Simulation summary

C7H7IN2O [P-1], at 2 GPa / HSE06+D3 / computed direct gap Eg,dir 4.677 eV
Mg2CdZnTe4 [Cm, #8], under uniaxial strain of -1% in the [001] direction / hybrid DFT (HSE06) / computed direct gap Eg,dir 2.299 eV / harmonic mean of the directional hole effective masses 0.390 mₑ
CB4Cl6O [R3m] / HSE06+D3 / computed direct gap Eg,dir 5.484 eV
Hg2Be3Se3Te2 [Cm], +2% uniaxial strain along [010], other dimensions held / hybrid DFT (HSE06) / computed direct gap Eg,dir 1.448 eV / elastic strain energy 2.719 meV atom⁻¹ / applied uniaxial stress (σ > 0 for tension) 1.823 GPa